First-principles data

| crystal | space group | method | remark | mixing energy relative to Hf2SnSiO8 and Ti2SnSiO8 in the I-4m2 structure [meV per atom] |
|---|---|---|---|---|
| HfTiSnSiO8 | I-4m2 | SevenNet-0+D3(BJ) (machine-learned potential) | doubtful: the cell and its end members may not have kept one structure | -16.16 |